First-principles data

A sheet of PtP2SnSe6 [No. 5] (1-layer-thick film) was studied in DFT-LDA, where its ionisation energy equals 5.66 eV.